Relaxed structures from a DFT study of interstitial Au in In3AlAs4 (P-43m)

They can include metastable forms and reference structures, such as a clean host or a free molecule. Learned potentials proposed many of the starting structures, and made any amorphous part.

A periodic cell (Al6As24AuIn18, atomic moments summing to 0.6 μB), relaxed in r2SCAN+rVV10 with forces of up to 0.15 eV/Å left:
49
Lattice="-5.9727 -5.9727 5.9727 -5.9727 5.9727 5.9727 -5.9727 0 -11.9455" pbc="T T T"
As -7.442 1.406 -7.387
In -9.014 -2.966 -5.969
In -8.997 2.96 -5.965
Al -6.014 -0.008 -5.949
As -7.45 -1.43 -4.526
As -10.565 1.417 -4.546
As -4.53 1.369 -4.531
As -10.654 -4.405 -4.421
In -11.939 3.095 -3.079
In -6.001 -2.964 -2.971
In -9.027 -0.015 -2.985
In -2.952 -0.029 -2.971
In -5.912 2.83 -2.86
In -12.07 -2.839 -2.842
As -13.359 1.514 -1.518
As -4.554 -1.431 -1.436
As -7.482 1.373 -1.384
As -10.553 4.577 -1.435
As -10.558 -1.368 -1.335
In -9.007 -3.002 0.011
Al -17.843 0.021 -0.029
Al -12.082 0.016 0.043
Al -6.01 -0.042 -0.009
In -9.043 2.977 -0.016
Au -15.004 -0.046 0.073
As -1.447 -1.382 1.346
As -7.46 -1.429 1.425
As -10.602 1.44 1.433
As -4.533 1.367 1.368
As -7.445 4.506 1.389
As -13.316 -1.559 1.553
In -6.087 2.824 2.861
In -6.021 -2.965 2.964
In -14.949 0.023 2.997
In -9.05 -0.018 2.957
In -2.992 -0.019 2.97
As -4.666 4.412 4.418
As -7.382 -4.543 4.538
As -4.577 -1.424 4.516
As -7.482 1.372 4.53
As -10.53 -1.455 4.576
As -13.396 1.446 4.551
In -8.944 -3.001 5.978
Al -11.98 -0.013 5.97
Al -6.007 -0.007 5.955
In -8.98 2.976 5.958
As -7.452 -1.391 7.406
As -10.569 1.453 7.387
In -9.039 0.014 8.948

A periodic cell (Al6As24AuIn18, charge +1), relaxed in r2SCAN+rVV10 with forces of up to 0.13 eV/Å left:
49
Lattice="-5.9727 -5.9727 5.9727 -5.9727 5.9727 5.9727 -5.9727 0 -11.9455" pbc="T T T"
As -7.411 1.411 -7.418
In -8.955 -2.999 -6.049
Al -5.917 0.032 -6.035
In -8.96 2.969 -5.988
As -10.542 -4.575 -4.588
As -7.358 -1.431 -4.579
As -10.517 1.419 -4.566
As -4.53 1.412 -4.543
As -13.37 4.519 -4.545
In -12.003 -2.987 -3.006
Au -8.955 -3.011 -2.987
In -8.944 0.046 -3.005
In -2.962 -0.008 -2.999
In -11.929 2.974 -3.004
In -5.957 2.975 -2.992
As -13.357 1.41 -1.462
As -10.532 -1.416 -1.42
As -4.504 -1.424 -1.428
As -7.372 1.417 -1.439
As -10.499 4.517 -1.44
In -8.929 -3 0.039
Al -11.975 0.033 0.038
Al -5.947 -0.01 -0.01
In -8.93 2.968 -0.019
As -13.36 -1.464 1.409
As -7.376 -1.427 1.422
As -10.475 1.412 1.414
As -4.529 1.419 1.418
As -7.396 4.517 1.429
In -5.96 -2.993 2.974
In -14.916 -0.054 2.964
In -8.936 -0.014 2.981
In -2.982 -0.015 2.963
In -11.852 2.985 2.979
In -5.958 2.963 2.975
As -7.391 -4.542 4.523
As -10.491 -1.45 4.521
As -4.542 -1.425 4.523
As -13.311 1.391 4.548
As -7.388 1.418 4.527
Al -6.011 5.904 5.908
In -8.95 -3.008 5.962
Al -11.883 -0.069 6.014
Al -5.97 -0.01 5.955
In -8.94 2.965 5.957
As -7.411 -1.427 7.375
As -10.5 1.432 7.395
In -8.956 -0.007 8.943
As -10.494 -1.451 10.49

A periodic cell (Al6As24AuIn18, atomic moments summing to 0.6 μB), relaxed in r2SCAN+rVV10 with forces of up to 0.10 eV/Å left:
49
Lattice="-5.9727 -5.9727 5.9727 -5.9727 5.9727 5.9727 -5.9727 0 -11.9455" pbc="T T T"
In -8.922 0.004 -8.951
As -10.497 -1.4 -7.4
As -7.381 1.434 -7.387
In -8.93 -2.945 -5.974
Al -11.934 0.02 -5.974
In -8.922 2.99 -5.954
Al -5.96 0.018 -5.943
As -13.36 -1.379 -4.519
As -7.386 -1.408 -4.513
As -10.496 1.44 -4.549
As -4.479 1.396 -4.523
As -10.555 -4.429 -4.449
In -11.838 3.157 -3.104
In -5.938 -2.943 -2.956
In -8.972 0.003 -2.976
In -2.915 -0.008 -2.96
In -11.976 -2.859 -2.872
In -5.85 2.825 -2.819
As -13.263 1.585 -1.545
As -4.507 -1.403 -1.413
As -7.437 1.379 -1.355
As -10.477 4.612 -1.421
As -10.517 -1.353 -1.34
In -8.958 -2.964 0.024
Al -17.825 0.05 -0.02
Au -14.825 -0.018 0.014
Al -12.046 0.037 0.037
Al -5.961 -0.02 0.027
In -8.991 2.993 0.006
As -1.412 -1.352 1.357
As -10.558 1.449 1.44
As -4.493 1.401 1.406
As -7.397 4.527 1.412
As -7.409 -1.412 1.455
As -13.233 -1.563 1.585
In -6.031 2.873 2.908
In -5.97 -2.943 3.001
In -14.86 0.033 3.001
In -9.008 -0.001 2.976
As -7.438 1.398 4.547
As -4.6 4.469 4.457
As -7.358 -4.512 4.554
As -10.489 -1.431 4.601
As -13.343 1.479 4.569
In -8.906 -2.971 6.009
Al -11.94 0.014 5.992
In -8.94 2.993 5.978
As -10.528 1.474 7.411
In -8.959 0.058 8.955

A periodic cell (Al6As24AuIn18, charge +2, atomic moments summing to 0.6 μB), relaxed in r2SCAN+rVV10 with forces of up to 0.14 eV/Å left:
49
Lattice="-5.9727 -5.9727 5.9727 -5.9727 5.9727 5.9727 -5.9727 0 -11.9455" pbc="T T T"
As -7.408 1.415 -7.409
In -8.962 -3.01 -6.055
Al -5.912 0.033 -6.037
In -8.963 2.97 -5.988
As -10.541 -4.579 -4.587
As -7.366 -1.422 -4.578
As -10.518 1.425 -4.569
As -4.534 1.415 -4.544
In -12.006 -3.001 -3.012
Au -8.955 -3.027 -2.987
In -2.964 -0.006 -3.005
In -8.942 0.057 -3.007
In -11.931 2.974 -3.012
In -5.951 2.973 -2.985
As -13.353 1.414 -1.462
As -10.525 -1.407 -1.425
As -4.511 -1.416 -1.432
As -7.37 1.421 -1.436
As -10.503 4.515 -1.439
In -8.923 -3.009 0.046
Al -11.98 0.033 0.039
Al -5.946 -0.007 -0.007
In -8.928 2.967 -0.02
As -13.354 -1.467 1.41
As -7.373 -1.419 1.425
As -10.476 1.414 1.406
As -4.53 1.422 1.421
As -7.397 4.522 1.43
In -5.959 -3.001 2.976
In -14.913 -0.075 2.966
In -8.942 -0.009 2.978
In -2.974 -0.009 2.968
In -11.849 2.973 2.977
In -5.958 2.958 2.975
As -7.394 -4.539 4.524
As -10.484 -1.444 4.526
As -4.544 -1.417 4.522
As -13.31 1.394 4.549
As -7.387 1.421 4.527
In -8.949 2.957 5.946
Al -6.021 5.895 5.9
In -8.945 -3.016 5.97
Al -11.874 -0.079 6.022
Al -5.972 -0.007 5.954
As -7.408 -1.419 7.378
As -10.501 1.436 7.394
As -7.407 4.522 7.395
In -8.955 -0.004 8.947
As -10.495 -1.443 10.49

A periodic cell (Al12As48AuIn36, charge +1), relaxed in r2SCAN+rVV10:
97
Lattice="5.9727 11.9455 5.9727 5.9727 5.9727 -11.9455 -5.9727 11.9455 -5.9727" pbc="T T T"
As 1.313 19.408 -16.44
In 2.942 17.854 -14.746
As 4.521 13.362 -13.347
As 1.352 16.415 -13.33
As 4.555 19.35 -13.344
In 2.985 8.961 -11.946
Al -0.007 11.957 -11.945
Al 5.962 11.957 -11.922
In 2.99 14.927 -11.914
Al -0.011 17.947 -11.944
Al 5.982 17.932 -11.908
In 3 20.91 -11.914
As 4.54 10.524 -10.517
As 1.413 13.384 -10.498
As -1.454 16.526 -10.542
As 4.546 16.495 -10.509
As 1.429 19.348 -10.513
As 7.406 19.367 -10.501
As 4.554 22.473 -10.503
In 2.985 5.984 -8.969
In 2.989 11.962 -8.961
In 5.977 14.936 -8.954
In 0.1 15.1 -9.012
In 8.954 17.924 -8.959
In 3.014 17.952 -8.956
In 2.977 23.892 -8.959
In 5.937 26.848 -9
In 5.947 9.075 -8.853
In 5.988 20.929 -8.943
As -1.334 13.407 -7.555
As 1.453 10.474 -7.451
As 4.54 7.411 -7.405
As 7.449 10.57 -7.354
As 4.553 13.373 -7.403
As 1.477 16.546 -7.357
As 7.403 16.492 -7.404
As 10.508 19.349 -7.403
As 4.564 19.366 -7.397
As 1.426 22.465 -7.401
As 7.413 22.487 -7.385
As 4.534 25.317 -7.404
Al -0.008 5.98 -5.973
In 2.993 8.968 -5.966
Al 0.09 11.9 -6.017
In 3.012 14.927 -5.965
In 8.949 14.932 -5.975
In -3.039 15.131 -6.046
Al 5.976 17.915 -5.979
Al 11.928 17.928 -5.969
Al 0.007 17.959 -5.961
In 2.986 20.906 -5.983
Al 5.976 11.968 -5.949
Au -2.349 12.596 -5.341
As 1.443 13.361 -4.562
As 10.504 16.495 -4.555
As 7.403 19.344 -4.558
As 4.547 22.458 -4.564
As 1.412 7.431 -4.548
As -1.342 10.372 -4.512
As 4.551 10.521 -4.544
As 7.399 13.392 -4.528
As -1.418 16.523 -4.545
As 4.553 16.496 -4.545
As 1.434 19.372 -4.531
In 2.99 6.017 -3.005
In 5.978 8.969 -2.986
In 3.012 11.966 -2.99
In -0.017 14.902 -3.02
In 5.979 14.955 -2.975
In 2.974 17.904 -2.998
In 0.028 20.932 -2.959
In 5.955 20.884 -3.013
In 2.989 23.897 -3.033
In 0.107 8.916 -2.827
As 1.35 4.603 -1.514
As 1.403 16.472 -1.457
As 4.545 7.415 -1.429
As 1.484 10.565 -1.373
As 4.552 13.392 -1.426
As 7.408 16.514 -1.421
As 4.539 19.328 -1.449
As -1.411 19.37 -1.419
As 1.465 22.497 -1.403
In 3.021 8.968 0.037
Al 5.97 11.947 -0.009
In 2.97 14.937 -0.018
In 8.953 14.934 -0.015
Al -0.005 17.903 -0.013
In 2.989 20.865 -0.007
As 1.432 7.41 1.429
As 7.395 13.38 1.407
As 4.529 16.497 1.407
As 1.42 19.328 1.417
As 4.569 10.533 1.453
In 5.933 14.908 2.946
In 3.006 6.012 2.991
In 2.985 17.918 2.977

A periodic cell (Al12As48AuIn36, atomic moments summing to 0.6 μB), relaxed in r2SCAN+rVV10:
97
Lattice="5.9727 11.9455 5.9727 5.9727 5.9727 -11.9455 -5.9727 11.9455 -5.9727" pbc="T T T"
In 0.007 14.936 -14.934
Au 2.982 20.889 -14.929
As 1.429 16.506 -13.379
In 2.985 14.938 -11.957
In 3 20.91 -11.962
In 2.99 8.958 -11.947
Al 0.011 11.954 -11.949
Al 0 17.923 -11.948
As 4.549 10.522 -10.524
As 1.434 13.38 -10.521
As 4.557 16.449 -10.497
As -1.429 16.491 -10.526
As 1.437 19.356 -10.536
As 4.552 22.468 -10.523
In 2.99 5.98 -8.964
In 5.982 8.965 -8.966
In 2.984 11.943 -8.964
In -2.986 11.953 -8.96
In -0.006 14.932 -8.967
In 3.013 17.934 -8.989
In 5.978 20.908 -8.962
In 2.992 23.892 -8.961
In 5.982 14.902 -8.938
As 4.553 7.407 -7.407
As 1.425 10.517 -7.406
As -1.431 13.38 -7.397
As 4.508 13.39 -7.391
As 1.456 16.496 -7.449
As 7.4 16.484 -7.4
As 4.554 19.352 -7.406
As 1.436 22.467 -7.403
As 7.405 22.465 -7.402
As 4.551 25.321 -7.406
As 7.316 10.611 -7.316
Al 0.087 17.989 -6.068
Al 0 5.981 -5.967
In -2.983 8.962 -5.972
In 2.982 8.957 -5.982
Al 0.002 11.95 -5.979
In -2.992 14.936 -5.967
In 8.937 14.901 -5.981
In 2.967 14.956 -5.965
Al 5.976 17.917 -5.976
In 3.015 20.929 -5.977
In 2.989 26.876 -5.979
Al 5.882 12.018 -5.888
As -1.428 10.532 -4.551
As -4.641 13.285 -4.644
As -1.342 16.581 -4.637
As 1.465 19.36 -4.565
As 1.426 7.407 -4.542
As 4.501 10.523 -4.523
As 1.416 13.382 -4.544
As 7.385 13.389 -4.51
As 4.548 16.494 -4.543
As 10.485 16.454 -4.548
As 7.402 19.348 -4.548
As 4.561 22.481 -4.542
In 0.002 2.986 -2.99
In -2.985 5.973 -2.99
In 2.986 5.97 -2.994
In -0.008 8.966 -2.992
In 5.987 8.984 -3.013
In -2.985 11.964 -2.992
In 2.962 11.96 -2.966
In -0.011 14.938 -2.985
In 5.972 14.957 -2.962
In -2.985 17.91 -2.99
In 2.989 17.919 -2.987
In -0.004 20.875 -3.015
In 5.972 20.903 -2.99
As 4.561 7.418 -1.472
As 1.429 22.426 -1.466
As 1.426 4.548 -1.43
As -1.431 7.404 -1.435
As 1.453 10.477 -1.42
As 4.543 13.379 -1.425
As 1.426 16.493 -1.429
As 7.408 16.508 -1.416
As -1.426 19.335 -1.432
As 4.545 19.348 -1.428
As -1.33 13.282 -1.339
Al -0.003 5.976 -0.009
In 3.014 8.929 0.002
Al 5.975 11.945 -0.003
In 2.986 14.934 0
Al 0.007 17.921 0
Al 0.085 11.849 0.082
As 1.43 7.388 1.424
As 4.55 10.512 1.421
As 1.448 13.374 1.444
As 7.401 13.376 1.424
As 4.547 16.492 1.426
As 1.432 19.35 1.428
In 2.988 11.932 2.982
As 4.529 13.372 4.523
Al 5.891 11.845 5.886

A periodic cell (Al6As24AuIn18, charge +2, net moment 1 μB), relaxed in HSE06 with forces of up to 0.15 eV/Å left:
49
Lattice="-5.9727 -5.9727 5.9727 -5.9727 5.9727 5.9727 -5.9727 0 -11.9455" pbc="T T T"
As -7.426 1.413 -7.426
In -8.818 -2.731 -6.162
Al -5.974 0.076 -5.951
In -8.996 2.95 -6.008
As -10.744 -4.514 -4.568
As -7.345 -1.388 -4.523
As -10.513 1.421 -4.535
As -4.54 1.473 -4.531
In -11.877 3.091 -3.085
In -8.934 0.025 -3.002
In -3.016 -0.02 -3.007
In -12.004 -2.881 -2.872
In -5.867 2.958 -2.84
As -13.291 1.406 -1.526
As -10.423 -1.432 -1.435
As -4.55 -1.433 -1.44
As -7.412 1.429 -1.418
As -10.554 4.519 -1.364
In -8.928 -2.986 0.039
Al -11.823 -0.004 -0.023
Al -5.972 -0.01 -0.002
In -8.931 2.962 0.045
Au -14.49 0.668 0.703
As -13.281 -1.536 1.371
As -7.387 -1.428 1.441
As -1.487 -1.436 1.405
As -4.559 1.442 1.411
As -7.405 4.548 1.438
As -10.486 1.42 1.457
In -3.014 0.02 2.938
In -5.995 -3.02 2.964
In -8.921 -0.004 2.996
In -11.916 2.976 2.978
In -5.977 2.982 2.974
In -14.732 -0.203 3.275
As -7.449 -4.543 4.496
As -4.609 -1.398 4.494
As -7.393 1.44 4.54
As -4.544 4.536 4.524
As -10.463 -1.387 4.589
As -13.3 1.462 4.609
In -8.982 2.963 5.938
Al -6.072 5.925 5.883
In -8.951 -3.008 5.977
Al -11.912 -0.001 6.03
Al -5.997 0.021 5.989
As -7.401 -1.445 7.395
As -10.493 1.443 7.42
In -8.972 -0.021 8.926

A periodic cell (Al6As24AuIn18, charge +1), relaxed in HSE06:
49
Lattice="-5.9727 -5.9727 5.9727 -5.9727 5.9727 5.9727 -5.9727 0 -11.9455" pbc="T T T"
As -7.401 1.421 -7.431
In -9.015 -2.805 -6.046
Al -5.99 0.039 -5.95
In -8.959 2.946 -5.987
As -10.628 -4.523 -4.494
As -7.402 -1.41 -4.542
As -10.523 1.43 -4.538
As -4.543 1.445 -4.527
In -11.885 3.123 -3.084
In -8.941 0.031 -2.999
In -3.003 -0.023 -2.994
In -11.967 -2.896 -2.912
In -5.858 2.953 -2.842
As -13.277 1.449 -1.581
As -16.455 -1.413 -1.424
As -10.428 -1.44 -1.431
As -4.565 -1.442 -1.447
As -7.399 1.42 -1.413
As -10.545 4.495 -1.335
In -8.929 -3.008 0.03
Al -11.839 -0.028 -0.029
Al -5.97 -0.016 0.006
In -8.927 2.947 0.048
Au -14.305 0.64 0.625
As -7.398 -1.434 1.436
As -1.471 -1.409 1.376
As -4.556 1.448 1.418
As -7.399 4.541 1.441
As -13.297 -1.573 1.458
As -10.499 1.413 1.454
In -2.988 0.027 2.942
In -5.993 -3.008 2.967
In -8.925 0.002 2.993
In -11.961 2.97 2.968
In -5.955 3.007 2.996
In -14.956 -0.068 3.176
As -7.419 -4.55 4.51
As -4.603 -1.369 4.468
As -7.397 1.455 4.538
As -10.455 -1.394 4.593
As -13.348 1.427 4.571
Al -5.993 -5.962 5.942
In -8.988 2.973 5.946
In -8.935 -3.014 5.978
Al -11.935 -0.005 6.002
Al -5.997 0.024 5.975
As -7.391 -1.444 7.386
As -10.513 1.435 7.405
In -8.949 -0.005 8.917

A periodic cell (Al6As24AuIn18, net moment 1 μB), relaxed in HSE06:
49
Lattice="-5.9727 -5.9727 5.9727 -5.9727 5.9727 5.9727 -5.9727 0 -11.9455" pbc="T T T"
In -8.942 -0.021 -8.974
As -7.389 1.446 -7.452
Al -5.893 0.073 -6.066
In -8.977 -2.978 -5.98
In -8.942 2.967 -5.983
As -10.598 -4.642 -4.651
As -7.318 -1.358 -4.627
As -10.505 1.423 -4.557
As -4.511 1.46 -4.576
In -11.922 -2.978 -3.023
Au -8.952 -3.017 -2.992
In -5.961 -2.98 -2.983
In -14.895 -0.017 -2.968
In -8.943 0.005 -3.003
In -2.998 -0.017 -3.033
In -11.929 2.981 -3.003
As -10.484 4.535 -1.463
As -10.569 -1.351 -1.373
As -4.531 -1.428 -1.438
As -7.381 1.423 -1.446
As -13.377 1.459 -1.428
In -8.907 -2.979 -0.024
Al -5.947 0.001 -0.01
In -8.946 2.969 -0.025
Al -11.998 0.074 0.066
As -13.376 -1.444 1.432
As -7.37 -1.428 1.42
As -10.495 1.446 1.447
As -4.512 1.412 1.417
As -7.399 4.489 1.443
In -11.928 -2.993 2.976
In -5.958 -3.001 2.976
In -14.916 0.006 2.965
In -8.948 -0.022 2.974
In -5.96 2.935 2.971
As -7.408 -4.577 4.486
As -10.461 -1.482 4.536
As -4.546 -1.423 4.529
As -7.406 1.414 4.528
As -4.521 4.488 4.502
As -13.26 1.33 4.613
Al -6.045 5.856 5.869
In -8.91 -3.028 5.966
Al -11.847 -0.114 6.05
Al -5.973 0.003 5.957
In -8.982 2.946 5.952
As -7.389 -1.429 7.385
As -10.483 1.398 7.433
As -7.429 4.487 7.384

A periodic cell (Al6As24AuIn18, charge -1), relaxed in HSE06:
49
Lattice="-5.9727 -5.9727 5.9727 -5.9727 5.9727 5.9727 -5.9727 0 -11.9455" pbc="T T T"
In -8.932 -0.032 -8.959
As -7.372 1.485 -7.489
As -10.518 -1.43 -7.396
Al -5.866 0.123 -6.102
In -8.926 2.964 -5.971
In -8.989 -2.966 -5.89
As -10.66 -4.713 -4.716
As -7.264 -1.279 -4.687
As -13.339 -1.433 -4.546
As -10.497 1.417 -4.548
In -3.036 -0.022 -3.063
In -11.835 -2.972 -3.042
Au -8.949 -3.019 -2.998
In -6.057 -2.971 -2.978
In -8.934 -0.049 -3.01
In -11.924 2.985 -2.997
In -14.863 -0.021 -2.93
As -4.56 -1.437 -1.452
As -7.389 1.416 -1.453
As -10.463 4.563 -1.49
As -13.392 1.504 -1.395
As -10.603 -1.287 -1.331
In -8.882 -2.963 -0.1
Al -5.943 0.009 -0.011
In -8.963 2.968 -0.038
Al -12.009 0.113 0.09
As -10.462 -4.463 1.365
As -7.368 -1.427 1.412
As -4.496 1.403 1.418
As -13.389 -1.417 1.45
As -10.513 1.483 1.481
As -7.408 4.459 1.459
In -11.935 -2.988 2.97
In -5.958 -3.003 2.981
In -8.963 -0.028 2.965
In -14.912 0.088 2.959
In -5.962 2.907 2.972
As -7.426 -4.606 4.454
As -10.442 -1.51 4.548
As -7.423 1.405 4.532
As -4.518 4.458 4.491
As -13.202 1.264 4.676
Al -6.083 5.81 5.834
In -9.023 2.927 5.949
In -8.877 -3.043 5.971
Al -5.976 0.009 5.961
Al -11.82 -0.157 6.09
As -7.458 4.455 7.376
As -10.473 1.367 7.471

A periodic cell (Al6As24AuIn18, charge +3), relaxed in HSE06 with forces of up to 0.12 eV/Å left:
49
Lattice="-5.9727 -5.9727 5.9727 -5.9727 5.9727 5.9727 -5.9727 0 -11.9455" pbc="T T T"
As -7.409 1.368 -7.427
In -8.813 -2.76 -6.115
In -8.98 2.913 -6.021
Al -11.958 0.008 -5.915
Al -5.97 0.051 -5.937
As -10.761 -4.414 -4.735
As -13.356 -1.468 -4.533
As -7.331 -1.408 -4.501
As -10.478 1.403 -4.522
As -4.556 1.482 -4.53
In -11.846 3.058 -3.074
In -8.903 0.015 -2.984
In -3.034 -0.031 -3.01
In -11.984 -2.923 -2.868
In -5.854 2.954 -2.781
As -13.302 1.407 -1.482
As -10.409 -1.45 -1.446
As -4.55 -1.44 -1.429
As -7.403 1.419 -1.386
As -10.543 4.502 -1.341
In -8.925 -2.995 0.044
Al -11.78 -0.009 -0.008
Al -5.964 -0.03 0.013
In -8.926 2.955 0.068
Au -14.543 0.591 0.745
As -13.247 -1.549 1.329
As -4.553 1.409 1.435
As -7.374 -1.45 1.454
As -10.46 1.403 1.483
As -7.393 4.545 1.454
In -3.002 -0.021 2.947
In -5.998 -3.052 2.972
In -8.89 -0.018 3.014
In -11.899 2.951 2.997
In -5.975 2.963 2.979
In -14.674 -0.253 3.33
As -7.464 -4.551 4.497
As -4.632 -1.421 4.516
As -4.524 4.511 4.517
As -10.441 -1.382 4.624
As -13.274 1.448 4.64
As -7.369 1.428 4.57
Al -6.071 5.892 5.839
In -8.973 2.961 5.937
In -8.948 -3.023 6.004
Al -11.887 -0.004 6.066
As -10.457 1.437 7.446
As -7.416 4.529 7.397
In -8.943 -0.037 8.944

A periodic cell (Al6As24AuIn18, charge +2, net moment 1 μB), relaxed in DD-RSH-CAM with forces of up to 0.15 eV/Å left:
49
Lattice="-5.9727 -5.9727 5.9727 -5.9727 5.9727 5.9727 -5.9727 0 -11.9455" pbc="T T T"
As -7.423 1.404 -7.427
In -8.861 -2.752 -6.149
In -8.983 2.95 -6.006
Al -5.992 0.069 -5.944
As -10.712 -4.511 -4.565
As -13.36 -1.451 -4.55
As -7.359 -1.402 -4.529
As -10.513 1.418 -4.544
As -4.551 1.466 -4.535
In -11.867 3.1 -3.098
In -8.932 0.026 -3.005
In -3.018 -0.021 -3.008
In -11.987 -2.896 -2.872
In -5.854 2.95 -2.82
As -13.28 1.426 -1.54
As -10.425 -1.426 -1.43
As -4.561 -1.425 -1.436
As -7.412 1.422 -1.409
As -10.569 4.525 -1.352
In -8.932 -2.988 0.037
Al -11.828 -0.008 -0.018
Al -5.975 -0.01 0.004
In -8.934 2.969 0.04
Au -14.455 0.641 0.671
As -13.265 -1.553 1.391
As -7.386 -1.429 1.439
As -1.478 -1.424 1.393
As -4.562 1.44 1.412
As -7.399 4.551 1.437
As -10.492 1.421 1.451
In -3.013 0.014 2.938
In -5.999 -3.025 2.965
In -8.917 0.002 2.991
In -11.924 2.974 2.982
In -5.971 2.989 2.982
In -14.774 -0.183 3.249
As -7.446 -4.548 4.503
As -4.628 -1.387 4.492
As -7.39 1.443 4.546
As -10.46 -1.373 4.598
As -13.311 1.453 4.604
In -8.986 2.968 5.936
Al -6.053 5.941 5.891
In -8.949 -3.004 5.98
Al -11.92 0.003 6.027
Al -6.002 0.023 5.993
As -10.496 1.438 7.415
In -8.959 -0.018 8.922
As -10.507 -1.425 10.505

A periodic cell (Al6As24AuIn18, charge +1), relaxed in DD-RSH-CAM:
49
Lattice="-5.9727 -5.9727 5.9727 -5.9727 5.9727 5.9727 -5.9727 0 -11.9455" pbc="T T T"
As -7.399 1.418 -7.428
In -9.019 -2.805 -6.053
In -8.956 2.947 -5.984
Al -5.993 0.039 -5.948
As -10.627 -4.52 -4.492
As -7.402 -1.412 -4.547
As -10.526 1.427 -4.542
As -4.545 1.442 -4.53
In -11.883 3.125 -3.088
In -8.94 0.031 -3.001
In -3.002 -0.024 -2.995
In -11.969 -2.895 -2.911
In -5.855 2.951 -2.84
As -13.271 1.456 -1.579
As -16.455 -1.409 -1.419
As -10.426 -1.44 -1.43
As -4.568 -1.439 -1.444
As -7.397 1.416 -1.409
As -10.553 4.493 -1.325
In -8.927 -3.01 0.03
Al -11.839 -0.033 -0.034
Al -5.97 -0.016 0.006
In -8.928 2.945 0.05
Au -14.307 0.635 0.621
As -7.396 -1.431 1.433
As -1.468 -1.404 1.37
As -4.56 1.446 1.415
As -7.396 4.543 1.438
As -13.289 -1.572 1.463
As -10.506 1.407 1.45
In -2.988 0.028 2.94
In -5.993 -3.009 2.967
In -8.925 0.003 2.993
In -11.961 2.971 2.968
In -5.953 3.009 2.997
In -14.96 -0.075 3.176
As -7.416 -4.554 4.513
As -4.611 -1.361 4.467
As -7.394 1.453 4.539
As -10.456 -1.39 4.597
As -13.346 1.422 4.57
Al -5.99 -5.958 5.945
In -8.988 2.973 5.946
In -8.935 -3.015 5.978
Al -11.935 -0.004 6.002
Al -5.998 0.025 5.975
As -7.39 -1.44 7.383
As -10.515 1.432 7.404
In -8.946 -0.002 8.92

A periodic cell (Al6As24AuIn18, net moment 1 μB), relaxed in DD-RSH-CAM:
49
Lattice="-5.9727 -5.9727 5.9727 -5.9727 5.9727 5.9727 -5.9727 0 -11.9455" pbc="T T T"
As -7.388 1.443 -7.45
Al -5.894 0.073 -6.065
In -8.977 -2.977 -5.984
In -8.942 2.966 -5.983
As -10.599 -4.645 -4.652
As -7.316 -1.356 -4.63
As -10.509 1.421 -4.561
As -4.514 1.458 -4.578
In -11.926 -2.978 -3.024
Au -8.952 -3.017 -2.992
In -14.895 -0.017 -2.967
In -8.943 0.009 -3.003
In -2.999 -0.017 -3.033
In -11.929 2.981 -3.004
As -10.488 4.536 -1.459
As -4.533 -1.424 -1.434
As -10.57 -1.349 -1.371
As -7.377 1.42 -1.442
As -13.373 1.457 -1.426
In -8.906 -2.979 -0.02
Al -5.946 0.002 -0.009
In -8.946 2.969 -0.025
Al -11.997 0.074 0.065
As -13.372 -1.443 1.428
As -7.366 -1.424 1.419
As -10.496 1.443 1.445
As -4.514 1.41 1.414
As -7.396 4.492 1.441
In -11.928 -2.992 2.977
In -5.958 -3.002 2.976
In -14.916 0.002 2.965
In -8.948 -0.022 2.974
In -2.969 -0.021 2.971
In -5.96 2.936 2.971
In -11.93 2.993 2.99
As -7.405 -4.581 4.488
As -10.463 -1.48 4.539
As -4.55 -1.419 4.53
As -7.404 1.412 4.53
As -4.524 4.491 4.504
As -13.259 1.327 4.614
Al -6.045 5.855 5.869
In -8.909 -3.029 5.966
Al -11.847 -0.115 6.05
Al -5.974 0.004 5.957
In -8.983 2.946 5.952
As -7.387 -1.425 7.381
As -10.486 1.394 7.431
As -7.427 4.489 7.381

A periodic cell (Al6As24AuIn18, charge -1), relaxed in DD-RSH-CAM:
49
Lattice="-5.9727 -5.9727 5.9727 -5.9727 5.9727 5.9727 -5.9727 0 -11.9455" pbc="T T T"
In -8.931 -0.033 -8.96
As -7.371 1.484 -7.488
As -10.522 -1.426 -7.395
Al -5.865 0.126 -6.103
In -8.926 2.964 -5.971
In -8.991 -2.964 -5.892
As -10.662 -4.716 -4.718
As -7.261 -1.276 -4.691
As -10.5 1.414 -4.551
As -13.337 -1.428 -4.549
In -3.038 -0.022 -3.065
In -11.836 -2.971 -3.042
Au -8.949 -3.019 -2.998
In -6.056 -2.97 -2.977
In -8.934 -0.046 -3.011
In -11.924 2.986 -2.998
In -14.862 -0.021 -2.928
As -10.466 4.565 -1.487
As -4.562 -1.434 -1.449
As -7.386 1.413 -1.45
As -13.389 1.505 -1.391
As -10.605 -1.284 -1.328
In -8.88 -2.962 -0.098
Al -5.942 0.01 -0.01
In -8.964 2.967 -0.038
Al -12.009 0.115 0.091
As -10.465 -4.462 1.361
As -13.385 -1.415 1.447
As -7.364 -1.423 1.41
As -4.497 1.4 1.415
As -10.515 1.481 1.48
As -7.406 4.461 1.457
In -11.935 -2.988 2.971
In -5.958 -3.004 2.981
In -8.964 -0.029 2.966
In -14.912 0.086 2.959
In -5.962 2.907 2.972
As -7.424 -4.611 4.455
As -7.422 1.402 4.535
As -4.52 4.46 4.493
As -10.443 -1.509 4.551
As -13.2 1.26 4.678
Al -6.085 5.806 5.833
In -9.025 2.925 5.948
In -8.875 -3.044 5.972
Al -5.977 0.01 5.961
Al -11.819 -0.16 6.092
As -7.457 4.455 7.373
As -10.475 1.362 7.47
